Simulation summary

Ti₃VC₂Si₂ [#25] | HISS | electronic DOS in a window of about ±0.2 eV centered on the Fermi energy: 0.322 states/eV per atom
MgSc2Zn [Fm-3m] | TPSS | electronic DOS in a window of about ±0.2 eV centered on the Fermi energy: 1.017 states/eV per atom | average Fermi velocity: 2.556 10⁵ m/s
dicobalt silicide (Co₂Si) [#194] | hybrid DFT (HSE06) | electronic DOS in a window of about ±0.2 eV centered on the Fermi energy: 0.381 states/eV per atom
TiRh2 [Cmmm], +1% biaxial strain in the (001) plane, other dimensions held | hybrid DFT (HSE06) | electronic DOS in a window of about ±0.2 eV centered on the Fermi energy: 0.462 states/eV per atom | strain energy Es: 4.521 meV/atom | mean biaxial stress (tension positive): 5.089 GPa
Pt₂TaAg [#25] | HISS+SOC | electronic DOS in a window of about ±0.2 eV centered on the Fermi energy: 0.426 states/eV per atom | average Fermi velocity: 6.222 10⁵ m/s
GaY [#63] | DFT (r2SCAN) | electronic DOS in a window of about ±0.2 eV centered on the Fermi energy: 0.735 states/eV per atom
Sn₂TiSe₆ [#12], -3% biaxial strain in the (001) plane, other dimensions held | SCAN | electronic DOS in a window of about ±0.2 eV centered on the Fermi energy: 0.167 states/eV per atom
ordered Si₀.₅Sn₀.₅ [#53] | DFT (r2SCAN) | electronic DOS in a window of about ±0.2 eV centered on the Fermi energy: 0.077 states/eV per atom